reaction Cu(vtms)* → Cu* + vtms* on Al/Cu-terminated η2-CuAl(001) (axes b < c < a), vtms: vinyltrimethylsilane, SiC5H12 / harmonic transition-state theory on optB88-vdW//rev-vdW-DF2 (remark: the same calculation in rev-vdW-DF2 missed its lab check on barriers; DFT didn't follow the whole path) / log10 of the forward rate constant in s⁻¹ at 200 °C 8.5 / log10 of the forward rate constant in s⁻¹ at 300 °C 9.1 / log10 of the forward rate constant in s⁻¹ at 400 °C 9.6 / log10 of the reverse rate constant in s⁻¹ at 300 °C, per site at unit coverages 6.9
GaN, Mg_{Ga}–Ca_{Ga} center, charge 0, spin 1, about C1 symmetry, nucleus: N with 3 Ga at 1.95 to 1.99 Å and 1 Ca at 2.27 Å, 3.85 Å from the atom with the most spin / r2SCAN on HSE06 geometries / ¹⁴N quadrupole coupling constant e²qQ/h 1.94 MHz / spin-up minus spin-down electron count in the atom's Voronoi cell 0.542 electrons
interstitial O near the a-HfO₂/a-SiO₂ interface, 1.0 Å into the amorphous HfO2 from interface 2, bonded to 2 Hf + 1 O at charge +2, bonded to 2 Hf + 1 Si at charge -2 / r²SCAN (remark: one site in one model; one charge is only metastable; the glass itself may hold the carrier; the defect moves or rebonds away from this site; the same calculation in HSE06 missed its lab check) / defect level (+1/0) above E_V of a-HfO₂ -0.12 eV
amorphous In-Ga-Zn oxide (In:Ga:Zn = 2:1:2), O atom (neighbours Ga at 1.91 Å (which has 3 O), Ga at 1.98 Å (5 O), Zn at 2.03 Å (4 O), In at 2.29 Å (6 O); 2.97 Å from the defect) at an O vacancy (charge 0; the missing O was bonded to 1 In, 1 Ga and 1 Zn; nearest metals Ga at 1.6 Å, In at 1.6 Å, Zn at 2.0 Å, In at 3.3 Å and Zn at 3.4 Å) / r2SCAN ΔSCF (remark: not checked against measurements; a learned potential made the glass) / oxygen 1s core-level binding energy minus its mean value in the film without defects 0.42 eV
In-Ga-Zn oxide (amorphous, 1:2:1 metal atomic ratio), O atom (bonded to 1 In and 3 Zn; 3.35 Å from the defect) at interstitial H (charge -1; as a hydroxyl; nearest metals Zn at 2.3 Å, Ga at 2.6 Å, In at 2.7 Å, In at 2.7 Å and In at 2.8 Å) / LAK on r2SCAN geometries (remark: such values missed their lab check; a learned potential made the glass; metals trap two of the electrons, and in HSE06 such forms are almost never as stable as charge +1; includes a lasting rearrangement of the glass) / ¹⁷O quadrupolar coupling constant C_Q -1.73 MHz
hexagonal BN, Hᵢ–C_{N} center, at the measured lattice, charge 0 / r²SCAN (remark: such values missed their lab check, which had only other elements) / B 1s core-electron binding energy shift ΔCEBE referenced to defect-free bulk (initial-state model, mean of 3 atoms at a distance of 1.7 Å from the defect centre) -0.66 eV / initial-state ΔBE(B 1s) vs. defect-free crystal (single atom at r = 2.7 Å from defect center) 0.09 eV / initial-state ΔBE(B 1s) vs. defect-free crystal (single atom at r = 3.0 Å from defect center) 0.05 eV / B 1s core-electron binding energy shift ΔCEBE referenced to defect-free bulk (initial-state model, mean of 3 atoms at a distance of 3.9 Å from the defect centre) -0.11 eV
gaseous MgS, name: magnesium monosulfide / binary-encounter-Bethe (BEB) theory on G0W0 levels//ωB97X-D3(BJ) (remark: not checked against measurements) / total ionization cross section at an incident electron energy of 8 eV 0.149 Å² / total ionization cross section at an incident electron energy of 10 eV 1.80 Å² / total ionization cross section at an incident electron energy of 12 eV 3.58 Å² / total ionization cross section at an incident electron energy of 15 eV 5.63 Å² / total ionization cross section at an incident electron energy of 20 eV 7.80 Å² / total ionization cross section at an incident electron energy of 30 eV 9.81 Å²
Ag_Mo point defect in suspended monolayer 2H-MoSe₂ / HSE (remark: the spin is unsure; may be a broken-symmetry spin state; such sites, shapes and spins missed their lab check) / overall spin moment when the charge is -2 1 Bohr magnetons
Ta(CH₃)₃Cl₂* → Ta(CH₂)(CH₃)₂Cl₂* + H* step on Al-terminated Al₃Ta(110) at a CH₃CH(CH₂)CH₃ precoverage of 3.6 nm⁻², 1.4 nm² cell / harmonic transition-state theory on RPBE//rev-vdW-DF2 (remark: the layer rearranges into a higher form than its reference, and a lower one may exist; may be too fast, as any rise to the separated fragments isn't counted) / log10(reaction probability per collision from the gas) at 300 °C, site blocking by the layer ignored -38.9
Mo (Im3̄m), cleavage fracture along a (100) sheet of N_i defects, 2.52 N per nm² or 1 per 4 primitive cells of the plane, neutral cell, cut between atomic planes 1.58 Å apart / r2SCAN+rVV10 on r2SCAN geometries (remark: not checked against measurements; r2SCAN probably overstates the clean faces' magnetism) / change in work of separation per N solute atom vs. the undoped crystal, without surface relaxation -2.06 eV / peak cohesive stress in unrelaxed cleavage, approximated by the stress at r2SCAN's peak-stress opening 41.2 GPa / relative change in maximum cleavage stress with respect to the pristine crystal, estimated at the separation where the r²SCAN traction peaks -7.6 %
the aqueous cleavage of the Si-Cl bond of Si(SiH3)3-Cl (a cluster model of silicon after a halogen's etch) by OH⁻, 4 further explicit waters, etchant at 1 mol/L, associative path / ωB97M-V/C-PCM//B3LYP-D4 (remark: this method missed its lab check; no saddle was found, so a constrained structure stands in for it) / relative Gibbs energy of TS1 (Si-O formation, 25 °C, separated reactants taken as zero) 31.4 kJ/mol
amorphous In-Ga-Zn oxide (In:Ga:Zn = 4:2:3), O atom (bonded to 2 In and 2 Zn; 2.64 Å from the defect) at an O vacancy (charge +2; the missing O was bonded to 2 In, 1 Ga and 1 Zn; nearest metals In at 2.1 Å, Zn at 2.3 Å, Ga at 2.5 Å, In at 2.7 Å and In at 3.4 Å) / LAK on r2SCAN geometries (remark: such values missed their lab check; a learned potential made the glass) / ¹⁷O quadrupolar coupling constant C_Q 3.08 MHz
substrate-free Hf₀.₅Zr₀.₅O₂ film with a thickness of 6 cation layers, cut parallel to the (111) plane of the polar Pca21 crystal, polar axis c, Hf and Zr in alternate planes, 1×2 cell, with 2 × (OH⁻ added on the positive face and H⁺ added on the negative face), doped with 1 Si for Hf per 91 Å² cell, dopants in the outermost cation layer at the polarization's positive face / r2SCAN+rVV10 (remark: not checked against measurements; includes a lasting rearrangement of the host) / mean change on doping in the bond vectors of cation layer 1, counted from the polarization's positive face 0.68 Å / mean change on doping in the bond vectors of cation layer 2, counted from the polarization's positive face 0.17 Å / mean change on doping in the bond vectors of cation layer 3, counted from the polarization's positive face 0.05 Å / mean change on doping in the bond vectors of cation layer 4, counted from the polarization's positive face 0.02 Å / mean change on doping in the bond vectors of cation layer 5, counted from the polarization's positive face 0.01 Å / mean change on doping in the bond vectors of cation layer 6, counted from the polarization's positive face 0.00 Å
conversion of cyclo[CH(SiCl₃)CHCHCHCH]* to cyclo[CH(SiCl₂)CHCHCHCH]* plus Cl* on the (210)-oriented, Si-terminated HfSi slab (axes b < c < a) / RPBE//rev-vdW-DF2 (remark: the reactant is unbound in this method, so this means little) / intrinsic activation energy of the surface step, from the adsorbed reactant 0.78 eV
4-atom bismuth nucleus on the clean ZrN(100) surface, lowest form found, unreacted with the surface / r2SCAN+rVV10 (remark: this method missed its lab check) / cluster binding energy per atom vs. separated adatoms on the surface (positive = bound) -0.01 eV / E_bind per atom, free-atom reference (positive = stable) 2.99 eV / fragmentation energy, N → 2 + 2 atoms, both fragments adsorbed 0.60 eV
Mg_4 on the (101) face of α-cristobalite SiO₂, single silanol number 4.9 OH/nm², lowest flat-lying form / r2SCAN+rVV10 (remark: may include a change of the surface itself) / r_min(Mg-Mg) within the cluster 2.97 Å / shortest bond length to surface O 2.12 Å / net Bader charge of the cluster 0.48 e / μ_spin(cluster), Hirshfeld 0.1 Bohr magnetons / binding energy of the cluster to the surface, relative to the free cluster in the same frozen geometry (positive if bound) 1.07 eV